Computed values

Crystal & Theory & Remark & Result \\
\hline
non-crystalline Si-N (35 at.% N, balance Si, mass density 2.403 g cm⁻³) & r²SCAN+rVV10 & a learned potential made the glass; this method failed its lab check; its conductivities tend to be low & Allen–Feldman κ at 600 K 0.966 W/(m·K) \\
non-crystalline Mg$_{0.5}$Al$_{0.4}$Si$_{0.1}$O$_{1.3}$ & r²SCAN+rVV10 & a learned potential made the glass & harmonic heat capacity at 100 K 0.263 J/g·K; harmonic heat capacity at 150 K 0.451 J/g·K; harmonic heat capacity at 200 K 0.609 J/g·K; harmonic heat capacity at 250 K 0.735 J/g·K; harmonic heat capacity at 300 K 0.832 J/g·K; harmonic heat capacity at 400 K 0.964 J/g·K \\
non-crystalline N-Si (46 at.% Si, balance N, mass density 2.964 g cm⁻³) & DFT (r2SCAN) & a learned potential made the glass & ε$_s$ 8.682 \\
non-crystalline In$_{0.57}$Ga$_{0.33}$Zn$_{0.1}$O$_x$ & r²SCAN+rVV10 & a learned potential made the glass & Cahill minimum lattice thermal conductivity at 300 K 0.90 W/(m·K); high-temperature amorphous limit of thermal conductivity (Cahill–Pohl) 1.0 W/(m·K); longitudinal sound velocity 4.88 km s⁻¹; shear sound velocity 2.47 km s⁻¹ \\
amorphous In81Ge19 oxide & r²SCAN+rVV10 & a learned potential made the glass & density ρ 6.57 g cm⁻³ \\
amorphous Ga30Ge14As6Te50 & r²SCAN+rVV10 & a learned potential made the glass; this method failed its lab check; its conductivities tend to be low & Allen–Feldman thermal conductivity κ$_{AF}$ at 300 K 0.165 W/(m·K); thermal diffusivity (300 K) 0.128 mm²/s \\
a-W-Si (30 at.% Si, balance W) & DFT (r2SCAN) & a learned potential made the glass; this method failed its lab check & total thermal conductivity λ at T = 100 K 1.83 W/(m·K); total thermal conductivity λ at T = 150 K 2.59 W/(m·K); total thermal conductivity λ at T = 200 K 3.33 W/(m·K); total thermal conductivity λ at T = 250 K 4.04 W/(m·K); total thermal conductivity λ at T = 400 K 6.16 W/(m·K); total thermal conductivity λ at T = 500 K 7.60 W/(m·K) \\
amorphous Zr89Hf11 oxide & r²SCAN+rVV10 & a learned potential made the glass & Cahill minimum lattice thermal conductivity at 300 K 1.0 W/(m·K); high-temperature amorphous limit of thermal conductivity (Cahill–Pohl) 1.2 W/(m·K); longitudinal sound velocity 5.72 km s⁻¹; shear sound velocity 2.92 km s⁻¹ \\